crystal & theory & remark & result \\
\hline
gas-phase reaction La(OiPr)3 + NH3 → La(NH2)(OiPr)2 + iPrOH & ωB97M-V//PBE0-D3(BJ) & not checked against measurements & molar enthalpy of reaction, Δ_rH_m, at 298 K 88.0 kJ mol⁻¹; Δ$_r$G (298 K, 1 bar) 76 kJ mol⁻¹; Δ$_r$G (500 K, 1 bar) 66 kJ mol⁻¹; Δ$_r$G (700 K, 1 bar) 54 kJ mol⁻¹ \\
the gas-phase reaction CH3CH(CH3)NC(CH3)NC(CH3)CH3 → CH3CHNC(CH3)NC(CH3)CH3 + CH3 & CCSD(T)//PBE0-D3(BJ) & not checked against measurements & 298 K enthalpy of reaction 317.7 kJ mol⁻¹ \\
the gas-phase reaction Hf(CH3)2Cp2 → Hf(CH3)2Cp + Cp & r2SCAN+rVV10//PBE0-D3(BJ) & not checked against measurements & 298 K enthalpy of reaction 420.3 kJ mol⁻¹ \\
gas-phase reaction ZnMe(tBu) → ZnHMe + Me2C=CH2 & ωB97M-V//PBE0-D3(BJ) & not checked against measurements & molar enthalpy of reaction, Δ_rH_m, at 298 K 65.6 kJ mol⁻¹; Δ$_r$G (298 K, 1 bar) 20 kJ mol⁻¹; Δ$_r$G (500 K, 1 bar) -13 kJ mol⁻¹; Δ$_r$G (700 K, 1 bar) -46 kJ mol⁻¹ \\